r2SCAN+rVV10 predicts that the reaction O2 → O* + O* (dissociative adsorption) on bare Ir(111) (1.02 nm² cell) has a Bader atomic charge Q(Ir) of the reacting atom in the transition-state structure of 0.19 e.